Simulation summary

When an Ag-for-Ga substitution (AgGa) in zinc blende gallium(III) phosphide (N↑ − N↓ equivalent to 2 μB at q = 0 and 1 μB at q = -1) is calculated with HISS (remark: the spin is unsure; from an extrapolated curve; such barriers missed their lab check, and real ones can be far lower), the classical barrier for hole capture at charge state -1 (configuration-coordinate diagram) is 0.32 eV. We ran r2SCAN+rVV10 on non-polar orthorhombic (Pbcn) HfO2 with Mg on 3.12% of the cation sites and Ta on 6.25% of the cation sites (stress-free, one quasi-random Hf29Ta2MgO64 cell) and found that its average effective coordination number of O is 2.9 and its average first-shell bond length of O is 2.072 Å. When the reaction N2H4 → NHNH2* + H* (dissociative adsorption) on clean Ta(110) (1.23 nm² surface cell) is calculated with RPBE//r2SCAN+rVV10 (remark: not checked against measurements), the adsorption energy of the reactant before it reacts (negative values mean binding) is -0.94 eV and the energy of reaction, from isolated reactants to product is -2.57 eV. When an H that isn't a hydroxyl's at an O vacancy holding one H (charge 0; with one electron trapped on metals) in amorphous multicomponent oxide with In, Ga and Zn cations in a mole ratio of 1:1:2 is calculated with r2SCAN meta-GGA (remark: not checked against measurements; a learned potential made the glass; such forms are almost never the stable ones; some sites may ionize in a larger cell; some sites have a separate and much higher structure than the next lower charge's), the A_iso, ¹H (mean, 4 sites bonded to 2 Zn) is 25 MHz. When 2H-phase WSe2 (P63/mmc) with 1% Br-for-Se substitution (dopant concentration 3.2×10²⁰ cm⁻³) (layered crystal in bulk form, ordered neutral dopants, lattice vectors from the r2SCAN+rVV10-relaxed undoped crystal) is calculated with r2SCAN on r2SCAN+rVV10 geometries (remark: the same calculation in HSE06 missed its lab check), the spin-orbit-induced relative change in m*_opt of the undoped host at equivalent rigid-band electron doping is 3 %. We ran r2SCAN+rVV10//rev-vdW-DF2 on the reaction Al(CH3)2Cl* → Al(CH3)2* + Cl* on Al/Ir-terminated IrAl(110) precovered with 2.9 PF3 per nm² (1.02 nm² cell) (remark: the same calculation in rev-vdW-DF2 missed its lab check on clean surfaces' barriers; a bond is so stretched that an adsorbate may be little more than its pieces; it may split as it lands; no saddle was found on the path) and found that its proposed-path barrier height above the adsorbed initial state is 0.47 eV. We ran r2SCAN with semicore states on an O atom (bonded to 3 In at 2.03 to 2.14 Å) in amorphous In-Ga-Zn oxide (In:Ga:Zn = 1:4:1) (defect-free, quenched sample 6) (remark: such values missed their lab check; a learned potential made the glass) and found that its ¹⁷O quadrupole coupling constant (C_Q) is 5.37 MHz. We ran rev-vdW-DF2 on an ordered monolayer of the phosphonic acid C10H6F17O3P (R-PO(OH)2 → RPO3H* + ½ H2, R = 1H,1H,2H,2H-perfluorodecyl) on clean Rh(111) (2.3 molecules/nm², 1 per cell) (remark: not checked against measurements) and found that its monolayer formation energy per molecule from the uncoated substrate and the vapor (negative values favorable) is -1.73 eV, its monolayer formation energy per unit area from the uncoated surface and the gas (negative if favourable) is -4.0 eV/nm² and its substrate work function before coating is 5.46 eV. When the Te–Se complex (TeSi–SeSi) in silicon-I (N↑ − N↓ equivalent to 1 μB at q = +1 and 0 μB at q = 0) is calculated with HSE06 hybrid DFT (remark: depends on the cell's size), the (+/0) level relative to the valence band maximum is 1.05 eV and the (+/0) level's depth below the conduction band minimum is 0.09 eV. We ran RPBE on an ordered alloy with Nb on 1 of 16 W sites in tungsten (Im-3m) (neutral W15Nb supercell, space group Pm-3m, uniaxial tension along [100], transverse stresses relaxed) and found that its true stress σ at a tensile strain of 1% is 3.82 GPa, its true stress σ at a tensile strain of 2.5% is 9.13 GPa, its true stress σ at a tensile strain of 5% is 16.4 GPa, its true stress σ at a tensile strain of 7.5% is 22.1 GPa, its true stress σ at a tensile strain of 10% is 25.7 GPa and its true stress σ at a tensile strain of 12.5% is 27.1 GPa. When perovskite BaTiO3 with 2 K for Ba and 2 Ta for Ti in 8 formula units (one quasi-random cell, stress-free, space group Cm, pseudocubic axes a ≤ b ≤ c) is calculated with r2SCAN+rVV10 (remark: this method missed its lab check; the cell is polar, so this may be a frozen ferroelectric's response), the soft-mode frequency along the a axis is 162 1/cm, the soft-mode frequency ωs in the b direction is 162 1/cm, the frequency of the c-polarised soft phonon is 98 1/cm, the proportion of the ionic dielectric response along a arising from the soft phonon is 0.12, the fraction of the b-axis ionic permittivity due to the soft mode is 0.12 and the Δε_soft/ε_ion along c is 0.13. We ran r2SCAN on HSE06 geometries on the Y–Ge complex (YAl–GeAl) in w-aluminum nitride (charge 0, spin 1/2, about C1 symmetry, nucleus: N with 3 Al at 1.87 to 1.91 Å and 1 Ge at 1.96 Å, 1.96 Å from the atom with the most spin) (remark: this charge is never the stable one) and found that its ¹⁴N quadrupole coupling constant e²qQ/h is 1.63 MHz and its Voronoi spin population of the atom is 0.112 electrons. When BF3 adsorbed on bare InP(110) (coverage 0.68 per nm², intact) is calculated with r2SCAN+rVV10, the deformation energy of the surface is 0.25 eV, the adsorbate strain energy (distortion/interaction analysis) is 1.53 eV, the adsorbate-slab interaction energy, excluding deformation energies is -2.63 eV, the nonlocal dispersion contribution to the adsorption energy is -0.20 eV, the zero-point vibrational energy difference upon adsorption is -0.01 eV and the top harmonic vibrational wavenumber of the adsorbate is 1206 1/cm. When MgZnO2 (Pmc21) with Hf on 3.12% of the Zn sites (6.6×10²⁰ cm⁻³) (ordered alloy, periodic array of neutral dopants, at the undoped r2SCAN lattice, no spin-orbit coupling) is calculated with TASK on r2SCAN geometries (remark: not checked against measurements), the centre of the Hf d level in the conduction band measured from the top of the valence band is 6.88 eV, the E_min − E_VBM for the Hf d level in the conduction band is 6.51 eV, the upper limit of the conduction-band Hf d level above the valence band maximum (VBM) is 7.49 eV, the filling factor of the Hf d level inside the conduction band (CB) is 0.0 % and the Hf character of the Hf d level in the conduction band is 50 %. We ran PBEsol on HSE06 geometries on Ca on Hf's site in monoclinic HfO2 (P21/c) (charge -1, spin 1/2, about C1 symmetry, nucleus: O with 3 Hf at 2.04 to 2.16 Å, 2.65 Å from the atom with the most spin) (remark: this charge is never the stable one) and found that its isotropic hyperfine interaction with the oxygen-17 nucleus is -8.02 MHz, its ¹⁷O dipolar hyperfine coupling T (A∥ = a_iso + 2T) is -17.1 MHz, its ¹⁷O nuclear quadrupole coupling e²Qq/h is -1.65 MHz and its Voronoi spin population of the atom is 0.109 electrons. When an H atom (neighbours Zn at 1.71 Å (which has 4 O), Ga at 1.74 Å (4 O); nearest O at 2.37 and 2.50 Å) at interstitial H (charge -1; as H on metal; nearest metals Zn at 1.7 Å, Ga at 1.7 Å, Zn at 2.5 Å, Ga at 2.9 Å and Ga at 3.1 Å) in amorphous Ga-Zn-O with Ga:Zn = 5:1 is calculated with r2SCAN meta-GGA (remark: such values missed their lab check, which had only other elements; a learned potential made the glass; usually not the lowest form at this charge; the sign means little, as η is near 1), the C_Q (e²qQ/h) of ²H is 0.044 MHz and the quadrupolar asymmetry parameter ηQ is 0.90. We ran a mean-field microkinetic model on RPBE//rev-vdW-DF2 (worse than guessing on published processes) on Ti(CH3CH(CH3)O)4/Si2H6 thermal ALD of TiSi2 on Si-terminated C49-TiSi2(021) (a < c < b setting) (doses: 10 Pa for 2 s then 100 Pa for 10 s, with 5 s purges) (remark: this model missed its lab check; growth from the precursor alone may be false; the model has no sink for the precursor's carbon, so any that stays limits growth; no growth of TiSi2; that may be false, as this functional puts deposition too far uphill) and found that its net Si GPC at 100 °C is 0.00 atoms/nm², its net Ti GPC at 100 °C is 0.00 atoms/nm², its net Si GPC at 200 °C is 0.00 atoms/nm², its net Ti GPC at 200 °C is 0.00 atoms/nm², its net Si GPC at 300 °C is 0.0071 atoms/nm² and its net Ti GPC at 300 °C is 0.00 atoms/nm². We ran r2SCAN meta-GGA on an O atom (bonded to 4 In; 3.63 Å from the defect) at an O vacancy holding one H (charge -1; as H on metal; the missing O was bonded to 4 In; nearest metals In at 1.9 Å, In at 2.2 Å, In at 2.4 Å, In at 2.4 Å and In at 3.4 Å) in amorphous-phase In2O3 (remark: not checked against measurements; a learned potential made the glass; it may ionize in a larger cell; metals trap two of the electrons, and in HSE06 such forms are almost never as stable as charge +1; includes a lasting rearrangement of the glass; without the cell's charged background, about 0.2 eV higher per unit of positive charge; with the core hole its sign may differ) and found that its O 1s binding energy shift in the initial-state approximation, relative to the O mean in the pristine film is -0.16 eV and its initial-state ΔBE(O 1s) vs. the same atom without the defect is -0.22 eV. When Zn at an interstitial site (Zn_i) in hexagonal gallium(III) nitride (uncharged defects at 1E20/cm3, mean over crystal directions) is calculated with PBEsol (partly with r2SCAN force constants) + T-matrix and Boltzmann transport (remark: the same calculation in r2SCAN missed its lab check), the relative decrease in lattice thermal conductivity κL at 300 K is 58 % and the defect contribution to the thermal resistivity at 300 K is 6.1 m K/kW. We ran RPBE//rev-vdW-DF2 on the reaction RuO3(OH)* + H* → RuO3* + H2O* on Al/Ru-terminated RuAl(110) (remark: the saddle is only one stage's, and another may be higher; DFT didn't follow the whole path) and found that its activation energy relative to the separately adsorbed reactants is 1.30 eV. We ran r2SCAN+rVV10 on planar-constrained hexagonal h-AlN with 8.33% of the cations replaced by Ca and 8.33% by Ti (epitaxially strained to the (0001) plane of the wurtzite phase at +1% biaxial strain, single Al40Ca4Ti4N48 SQS) and found that its average effective coordination number of N is 3.6 and its average first-shell bond length of N is 1.877 Å. When gaseous AlH2(OiPr) (name: dihydrido(isopropoxo)aluminium) is calculated with binary-encounter-Bethe (BEB) theory on G0W0 levels//ωB97X-D3(BJ) (remark: not checked against measurements), the total electron impact ionisation cross-section at 12 eV is 0.281 Å², the total electron impact ionisation cross-section at 15 eV is 1.68 Å², the total electron impact ionisation cross-section at 20 eV is 5.00 Å², the total electron impact ionisation cross-section at 30 eV is 9.69 Å², the total electron impact ionisation cross-section at 50 eV is 13.4 Å² and the total electron impact ionisation cross-section at 70 eV is 14.1 Å². We ran ωB97M-V//ωB97X-D3(BJ) on the gas-phase ion-pair formation e⁻ + Nb(O)Et3 → NbEt3⁺ + O⁻ + e⁻ (remark: not checked against measurements) and found that its thermochemical threshold at 0 K is 11.72 eV. When an isolated Co adatom on Ti(0001) under 3% biaxial compressive strain is calculated with r2SCAN+rVV10 (remark: this method missed its lab check on metal adatoms; probably depends on the cell's size; functionals disagree on its spin; the clean slab's structure differs between functionals), the ΔE_ads from the free atom (negative = exothermic) is -4.313 eV. We ran r2SCAN on r2SCAN+rVV10 geometries on a surface Ti atom (bonded to 5 O, and to O of the adsorbate; 1.6 Å below the adsorbate-free surface's top heavy atom) beside intact adsorbed MeCHO on TiO2(001) (anatase, hydroxylated, terminal OH at 4.7 nm⁻²) (coverage = 0.78/nm2) (remark: the real surface's full reconstruction is left out; at best metastable, as a reacted form is lower) and found that its ground-state q_Bader(Ti) is 2.32 e and its final-state Bader charge of Ti, including the core-hole charge is 2.12 e. When the H–Si complex (H_i–Si_Y) in cubic yttrium(III) oxide (charge state +2, at the Y site coordinated by 6 O at 2.25–2.33 Å) is calculated with r2SCAN meta-GGA (remark: such values missed their lab check), the O 1s binding energy shift relative to defect-free bulk in the initial-state approximation (single atom 1.1 Å from the defect centre) is 1.80 eV, the O 1s binding energy shift relative to defect-free bulk in the initial-state approximation (single atom 2.0 Å from the defect centre) is 1.18 eV, the oxygen 1s initial-state core-level shift (CLS) in binding energy with respect to the pristine crystal, for the one atom with the lower value among 2 inequivalent types 2.3 Å from the center of the defect is 1.15 eV, the O 1s BE shift vs. defect-free bulk in the initial-state approximation (single atom 2.3 Å from the defect centre, higher-valued of 2 environments at this distance) is 1.33 eV, the O 1s binding energy shift relative to defect-free bulk in the initial-state approximation (single atom 3.4 Å from the defect centre) is 0.68 eV and the O 1s binding energy shift relative to defect-free bulk in the initial-state approximation (single atom 3.7 Å from the defect centre) is 1.28 eV. We ran r2SCAN meta-GGA on a Ga atom (bonded to 4 O; 3.49 Å from the defect) at interstitial H (charge -1; as a hydroxyl; nearest metals Zn at 2.3 Å, In at 2.6 Å, In at 2.6 Å, Zn at 2.9 Å and In at 3.0 Å) in amorphous multicomponent oxide with In, Ga and Zn cations in a mole ratio of 4:1:1 (remark: such values missed their lab check; a learned potential made the glass; it may ionize in a larger cell; metals trap two of the electrons, and in HSE06 such forms are almost never as stable as charge +1) and found that its ⁷¹Ga quadrupole coupling C_Q (eQV_zz/h) is -5.8 MHz and its quadrupolar asymmetry parameter ηQ is 0.89. We ran r2SCAN with HSE06 band edges on interstitial Au in α-AlF3 (R-3c) (remark: a lower state may be missing; spin-orbit coupling matters here, and is left out; less sure for a partly filled d or f shell; a charge may not be stable; the host's gap may be too narrow) and found that its (+/0) level relative to the valence band maximum is 7.17 eV and its (+/0) level's depth below the conduction band minimum is 3.34 eV. When a C atom (in C2H4; bonded to 2 H and C, and to Ir of the surface; one of 2 alike) of the adsorbed product of the step Et* → CH2=CH2* + H* (earlier: Et is adsorbed alone) on clean Ir(111) (coverage = 0.98/nm2) is calculated with r2SCAN+rVV10 (remark: the product may have lower forms), the length of the C–H bond is 1.09 Å, the length of the C–C bond is 1.49 Å, the distance from adsorbate C to the bonded surface Ir atom is 2.13 Å and the vertical position with respect to the top non-H surface atom prior to adsorption is 2.2 Å. When the band of the bend of OH bonded to Al and Hf (one mode per cell) at the reacting site after the step O-H* + HfCl4 → O-HfCl3* + HCl on amorphous Al2O3 with 7.2 OH per nm² (1.1 nm² cell) is calculated with DFT (PBEsol) (remark: not checked against measurements; one small patch, and a learned potential made the glass; other bonds also changed, which the equation doesn't show; the product may have lower forms; rough, from few k-points), the IR band intensity per simulation cell (sum over both field directions parallel to the surface) is 340 km/mol. When the reaction H2* → 2 H* on Al-terminated θ-CuAl2(001) precovered with 21.9 H per nm² (1.46 nm² cell) is calculated with harmonic transition-state theory on rev-vdW-DF2 (remark: this method missed its lab check on clean surfaces' barriers; a stray imaginary mode, so a lower structure may lie near; the surface itself rearranges; the layer rearranges into a higher form than its reference, and a lower one may exist), the log10 of the forward rate constant in s⁻¹ at 200 °C is -5.0, the log10 of the forward rate constant in s⁻¹ at 300 °C is -2.6 and the log10 of the forward rate constant in s⁻¹ at 400 °C is -0.9. We ran HISS on a Pb-for-Zn substitution (PbZn) in B4 zinc(II) oxide (N↑ − N↓ equivalent to 1 μB at q = +1 and 0 μB at q = 0) and found that its ΔQ in the one-dimensional configuration coordinate diagram (+1/0) is 1.85 amu^½ Å and its largest single-atom relaxation between charge states +1 and 0 is 0.23 Å.